zinc-blende GaAs (F-43m), interstitial Ni, charge 0 / r2SCAN meta-GGA (remark: such values missed their lab check; one k-point can split like atoms by about 0.3 eV) / average change in arsenic 3d binding energy from its perfect-crystal value for 3 atoms 2.4 Å from the defect center (initial-state approximation): 0.01 eV / initial-state shift in As 3d core-electron binding energy (ΔCEBE) from its perfect-crystal value, for a single atom 3.6 Å from the defect center: 0.01 eV / average change in arsenic 3d binding energy from its perfect-crystal value for 3 atoms 3.8 Å from the defect center (initial-state approximation): -0.02 eV / initial-state shift in As 3d core-electron binding energy (ΔCEBE) from its perfect-crystal value, for a single atom 4.6 Å from the defect center: 0.04 eV
zinc-blende BAs, nearest-neighbor Be_B–As_B pair, charge state -1 / r2SCAN meta-GGA (remark: such values missed their lab check; one k-point can split like atoms by about 0.3 eV) / initial-state shift in As 3d core-electron binding energy (ΔCEBE) from its perfect-crystal value, for a single atom 1.4 Å from the defect center: -0.51 eV / initial-state shift in As 3d core-electron binding energy (ΔCEBE) from its perfect-crystal value, for a single atom 1.8 Å from the defect center: -0.21 eV / average change in arsenic 3d binding energy from its perfect-crystal value for 2 atoms 2.7 Å from the defect center (initial-state approximation): -0.96 eV / average change in arsenic 3d binding energy from its perfect-crystal value for 2 atoms 2.9 Å from the defect center (initial-state approximation): -0.23 eV / initial-state shift in As 3d core-electron binding energy (ΔCEBE) from its perfect-crystal value, for a single atom 3.7 Å from the defect center: -0.95 eV / initial-state shift in As 3d core-electron binding energy (ΔCEBE) from its perfect-crystal value, for a single atom 4.0 Å from the defect center: -0.28 eV